Computed values

| Crystal | Symmetry | Functional | Calculated band gap [eV] | experiment |
|---|---|---|---|---|
| rock-salt cesium bromide | - | HSE06 | 5.57 | CsBr (CsCl type, Pm-3m): band gap 7.3 eV (mostly low-temperature values) |
| BiCdSe2I | C2/m | vdW-DF3-opt2 | 1.22 | - |
| SrPbSn | P-3m1 | r2SCAN+rVV10 | 0.00 | - |
| Ag3V5O14 | P31m, no. 157 | HSE06 | 3.30 | - |
| Pd5InSb | P4/mmm, no. 123 | r2SCAN | 0.00 | - |
| PbSnS2 | R3m, no. 160 | HSE06 | 0.25 | PbSnS2 (Pnma): optical gap 1.05 eV |
| K2NiS2 | Immm | r2SCANh | 2.03 | - |
| TlSn2I5 | I4/mcm | HSE06 | 1.94 | band gap 2.14 eV |
| CsInO2 | Pna21, no. 33 | DD-r2SCANH with spin-orbit coupling | 4.76 | - |
| lithium pertechnetate | Fd-3m, no. 227 | HSE06 | 4.67 | - |
| NaGaI3Br | P21/c, no. 14 | r2SCAN+rVV10 | 3.07 | - |
| K2Ga2As2O7 | P-31c, no. 163 | HSE06 | 5.35 | - |